Computed values

compound; space group; method; remark; ΔH_mix relative to ZrSiO₄ (I41/a) and TiSiO₄ (I41/a) [meV/atom]
ZrTiSi2O8; I-4; LAK; doubtful: it includes the strain energy of another functional's geometry; 18.25